crystal, symmetry, system, method, remark, result
monoclinic Sr-Cu compound SrCu3, C2/m, "N_i⁰, 36-atom simulation cell", r²SCAN, -, electronic density of states near the Fermi level (within about 0.4 eV) 0.409 states/eV per atom
trigonal Ba5Nb4O15 (barium niobium oxide), P-3m1, "Ga_Nb (3-fold site), site fraction 1/4", optB88-vdW, -, net spin magnetisation per cell 2.001 Bohr magnetons; maximum spin magnetic moment on a single atom 0.524 Bohr magnetons
GeSi3C3Sn, Amm2, "(010) surface, 17.2 Å film", r²SCAN, doubtful, electronic density of states near the Fermi level (within about 0.2 eV) 0.212 states/eV per atom
tetragonal Ta-Rh compound Ta8Rh, I4/mmm, -, HSE06, -, mean atomic volume 17.4 A^3/atom
OsOF3, Cmcm, -, r2SCAN+D3(BJ)-ATM, -, mean atomic volume 11.7 A^3/atom
tetragonal Sr2AlBiO6 (strontium aluminum bismuth oxide), I4/m, "(100) surface, 8.3 Å thick film", HISS, -, calculated E_g (direct) 2.405 eV
rhombohedral Te2As2Se, R-3m, "2D slab, 1-layer slab", r2SCAN+D3(BJ), -, E_form 0.02 eV per atom
rhombohedral bismuth, -, "Co_Bi, site fraction 1/32", HSE06, doubtful, electronic density of states near the Fermi level (within about 0.4 eV) 0.202 states/eV per atom